Calculated properties

Calculations on iodine hopping between interstitial positions in rhodium aluminide [Pm-3m] (highest-lying saddle configuration for diffusion in 3D, iodine neighboured by 3 Al and 6 Rh, host aluminum dislodged from lattice sites) with r²SCAN yield a lower vibrational energy ħω of I perpendicular to the migration path (host atoms fixed) of 30 meV and an energy ħω of the higher of the two I modes transverse to the diffusion path (frozen lattice) of 32 meV.